orthorhombic CaScNi2Ga intermetallic (space group Imm2) by r²SCAN → EFG V_zz (Ga) 7.94 ×10²¹ V/m², asymmetry parameter η of the Ga EFG tensor 0.57, abs(C_Q) for Ga 32.8 MHz, highest Ga NQR frequency 17.3 MHz